monoclinic Li₂Ni₃RhO₈ in C2/m, #12
functional: r2SCAN+U shifted to the HSE06 gap
linear absorption coefficient (direct transitions, 589 nm): 15 per μm
η_max of an ideal 0.5 μm thick solar cell (direct transitions only): 32.8 %

monoclinic K₄V₂S₇ in C2/m, #12
functional: r2SCAN+rVV10 shifted to the HSE06 gap
linear absorption coefficient (direct transitions, 589 nm): 10 per μm

Na3ErSb2Te6 in C2/m
functional: r2SCAN+rVV10 shifted to the HSE06 gap
linear absorption coefficient (direct transitions, 589 nm): 23 per μm

Cs2PdI2Cl4 in I4/mmm
functional: r2SCAN+rVV10 shifted to the HSE06 gap
linear absorption coefficient (direct transitions, 589 nm): 43 per μm

rhombohedral BaAg₆F₁₂ in R3̄m, #166
functional: r2SCAN shifted to the HSE06 gap
linear absorption coefficient (direct transitions, 589 nm): 26 per μm

monoclinic V₅O₁₂ in C2, #5
functional: r2SCAN+U shifted to the HSE06 gap
linear absorption coefficient (direct transitions, 589 nm): 6.9 per μm

trigonal RaBiPtO₆ in P312, #149
functional: r2SCAN shifted to the HSE06 gap
linear absorption coefficient (direct transitions, 589 nm): 7.6 per μm

monoclinic Hg₂Ta₂F₁₁ in C2/c, #15
functional: r2SCAN shifted to the HSE06 gap
linear absorption coefficient (direct transitions, 589 nm): 19 per μm

monoclinic Rb₂Li₂SrF₇ in C2/m, #12
functional: r2SCAN shifted to the HSE06 gap
linear absorption coefficient (direct transitions, 589 nm): 13 per μm

K2AuCl4 in P4/mmm
functional: r2SCAN+rVV10 shifted to the HSE06 gap
linear absorption coefficient (direct transitions, 589 nm): 1.7 per μm

triclinic AgPd₂AuF₈ in P1̄, #2
functional: r2SCAN+rVV10 shifted to the HSE06 gap
linear absorption coefficient (direct transitions, 589 nm): 38 per μm

monoclinic KHgBe₂F₈ in C2/m, #12
functional: r2SCAN shifted to the HSE06 gap
linear absorption coefficient (direct transitions, 589 nm): 5.1 per μm

monoclinic SrAg(CO₃)₂ in C2/c, #15
functional: r2SCAN shifted to the HSE06 gap
linear absorption coefficient (direct transitions, 589 nm): 32 per μm

monoclinic Sr₄VMoO₈ in C2/m, #12
functional: r2SCAN+U shifted to the HSE06 gap
linear absorption coefficient (direct transitions, 589 nm): 28 per μm
η_max of an ideal 0.5 μm thick solar cell (direct transitions only): 26.5 %

monoclinic FrRbTe₅ in Cm, #8
functional: r2SCAN+rVV10 shifted to the HSE06 gap
linear absorption coefficient (direct transitions, 589 nm): 26 per μm

rhombohedral Dy₂SiAt₂ in R3̄m, #166
functional: r2SCAN+rVV10 shifted to the HSE06 gap
remark: 4f levels left out
linear absorption coefficient (direct transitions, 589 nm): 30 per μm

monoclinic Li₃Nb₂VO₆ in C2/m, #12
functional: r2SCAN+U shifted to the HSE06 gap
linear absorption coefficient (direct transitions, 589 nm): 35 per μm

triclinic LiCu₂PdCl₆ in P1, #1
functional: r2SCAN shifted to the HSE06 gap
linear absorption coefficient (direct transitions, 589 nm): 22 per μm

ZrTeS2 in P21/m
functional: r2SCAN+rVV10 shifted to the HSE06 gap
linear absorption coefficient (direct transitions, 589 nm): 36 per μm

tetragonal Cs₂SeI₂Br₄ in I4/mmm, #139
functional: r2SCAN+rVV10 shifted to the HSE06 gap
linear absorption coefficient (direct transitions, 589 nm): 22 per μm

Na2LiRhH4 in Cmcm
functional: r2SCAN shifted to the HSE06 gap
linear absorption coefficient (direct transitions, 589 nm): 30 per μm

FrRbAs3 in Fmmm
functional: r2SCAN+rVV10 shifted to the HSE06 gap
linear absorption coefficient (direct transitions, 589 nm): 27 per μm

monoclinic PbHS in P2₁/c, #14
functional: r2SCAN shifted to the HSE06 gap with spin–orbit coupling
linear absorption coefficient (direct transitions, 589 nm): 6.3 per μm

monoclinic Na₃Ag₂SbO₆ in C2/m, #12
functional: r2SCAN shifted to the HSE06 gap
linear absorption coefficient (direct transitions, 589 nm): 20 per μm